Computed values

| Crystal | Symmetry | System | Method | Remark | Result |
|---|---|---|---|---|---|
| hexagonal La2O3 | P-3m1 | vanadium (V, which isn't a vacancy) on La's site, charge +1, spin 1/2, about Cs symmetry, nucleus: O with 1 V at 1.83 Å and 3 La at 2.41 Å, 1.83 Å from the atom with the most spin | r2SCAN on HSE06 geometries | in a test radical the isotropic part was over 25% off the all-electron value | a_iso(¹⁷O) -3.60 MHz; A_dip(¹⁷O) (A∥ = A_iso + 2A_dip) -9.02 MHz |
| reaction Co(tmeda)Cl2(g) + 1/2 Si2H6(g) → Co(s) + CH3N(CH3)CHCHN(CH3)CH3(g) + SiCl2(g) + 5/2 H2(g) | - | tmeda: tetramethylethylenediamine | rev-vdW-DF2 | this method missed its lab check, putting depositions too far uphill | electronic contribution to the reaction energy 1.39 eV; reaction free energy at 200 °C with each gas at 1 bar -0.94 eV; reaction free energy at 300 °C with each gas at 1 bar -1.34 eV; reaction free energy at 400 °C with each gas at 1 bar -1.74 eV |
| the reaction NH* + O* → OH* + N* on Rh(100) | - | - | harmonic transition-state theory on optB88-vdW//rev-vdW-DF2 | the same calculation in rev-vdW-DF2 missed its lab check on barriers | log10 of the forward rate constant in s⁻¹ at 200 °C, per site at unit coverages 1.9; log10 of the forward rate constant in s⁻¹ at 300 °C, per site at unit coverages 3.7; log10 of the forward rate constant in s⁻¹ at 400 °C, per site at unit coverages 5.0; log10(k_rev/s⁻¹) at 300 °C, per site at unit coverages 5.0 |
| monoclinic HfO2 | P21/c | S on O's site next to Y on Hf's site, charge +1, on the O site with 3 Hf at 2.04 to 2.14 Å | r2SCAN | such values missed their lab check | O 1s binding energy shift from the defect-free crystal in the initial-state approximation, for one atom 3.3 Å from the defect centre (lower value of 2 site types at this distance) 0.16 eV; O 1s BE(defective) − BE(pristine), initial state only, single atom, higher-valued of 2 kinds of site at 3.3 Å from the defect centre 0.46 eV; defect-induced change in the 1s binding energy of one oxygen atom 3.4 Å from the center of the defect (initial-state model, relative to the perfect crystal) 0.12 eV; average change in oxygen 1s binding energy from its perfect-crystal value for 2 atoms 3.7 Å from the defect center (initial-state approximation) 0.10 eV; defect-induced change in the 1s binding energy of one oxygen atom 4.6 Å from the center of the defect (initial-state model, relative to the perfect crystal) 0.31 eV; defect-induced change in the 1s binding energy of one oxygen atom 4.7 Å from the center of the defect (initial-state model, relative to the perfect crystal) 0.53 eV |